First-principles data

Within hybrid DFT (HSE06), the Mg$_{Al}$–Mg$_{Al}$ center in theta-aluminum(III) oxide (charge 0, spin 1, on the Al site with 6 O at a mean 1.93 Å and the Al site with 6 O at a mean 1.93 Å, about Ci symmetry, nucleus: Mg with 6 O at 1.96 to 2.13 Å, part of the defect, 2.13 Å from the atom with the most spin, mean of 2 alike) (remark: the isotropic part lacks core polarization) is found to have a smallest-magnitude principal value of the ²⁵Mg hyperfine tensor of 0.65 MHz, a principal value of A(²⁵Mg) with the second-largest magnitude of 1.11 MHz and a largest-magnitude ²⁵Mg A-tensor eigenvalue of 1.14 MHz.
The Mg$_{In}$–Mo$_{In}$ center in bixbyite diindium trioxide (Ia$\bar{3}$) (charge +1, spin 1/2, on the In site with 6 O at a mean 2.18 Å and the In site with 6 O at a mean 2.19 Å, about C1 symmetry, nucleus: Mg with 5 O at 2.04 to 2.18 Å, part of the defect, 3.45 Å from the atom with the most spin) was studied in hybrid DFT (HSE06) (remark: the isotropic part lacks core polarization), where its smallest-magnitude principal value of the ²⁵Mg hyperfine tensor equals -0.35 MHz, its principal value of A(²⁵Mg) with the second-largest magnitude equals -0.36 MHz and its largest-magnitude ²⁵Mg A-tensor eigenvalue equals -0.70 MHz.
The Mg$_{Si}$–N$_{C}$ center in 4H-carborundum (4H polytype, charge +1, spin 1, on the hexagonal site of C and the quasi-cubic site of Si, about Cs symmetry, nucleus: Mg with 1 N at 2.04 Å and 3 C at 2.13 to 2.14 Å, part of the defect, 2.13 Å from the atom with the most spin) was studied in hybrid DFT (HSE06) (remark: the isotropic part lacks core polarization), where its smallest-magnitude principal value of the ²⁵Mg hyperfine tensor equals 9.42 MHz, its principal value of A(²⁵Mg) with the second-largest magnitude equals 9.93 MHz and its largest-magnitude ²⁵Mg A-tensor eigenvalue equals 15.1 MHz.
Within hybrid DFT (HSE06), the Mg$_{Si}$–Li$_{i}$ center in alpha-quartz silicon(IV) oxide (P3$_{2}$21) (charge 0, spin 1/2, about C1 symmetry, nucleus: Mg with 4 O at 1.83 to 1.99 Å and 1 Li at 2.60 Å, part of the defect, 1.99 Å from the atom with the most spin) (remark: the isotropic part lacks core polarization) is found to have a smallest-magnitude principal value of the ²⁵Mg hyperfine tensor of 2.07 MHz, a principal value of A(²⁵Mg) with the second-largest magnitude of 2.93 MHz and a largest-magnitude ²⁵Mg A-tensor eigenvalue of 2.96 MHz.